Simulation summary

rVV10 gives a 2D sheet of SiBiTe3 (P-31m, no. 162) (layer count 2) a hole mass (harmonic mean over directions) of 0.576 m_e.
LDA predicts that a sheet of ZrTeHI (R3m) (2 layers) has a hole mass (harmonic mean over directions) of 0.741 m_e.
r²SCAN gives Rb2PdSSe (Imm2) (remark: doubtful) a hole mass (harmonic mean over directions) of 1.211 m_e.
r²SCAN gives ZnLiRbS2 (I-4m2, no. 119) (remark: doubtful) a hole mass (harmonic mean over directions) of 0.868 m_e.